First-principles data

formula & space group & case & functional & remark & result \\
\hline
MoY₃O₆ & R3̄ & yttrium-site titanium (Ti_{Y}), dopant: Ti, 8.33% & OFR2 & doubtful & total spin magnetic moment of the cell 11 μ_B; maximum site-projected spin moment 2.383 μ_B \\
PtZrHfSe₆ & P3m1 & - & rVV10 & - & electronic density of states near the Fermi level (within about 0.4 eV) 0.166 states/eV per atom \\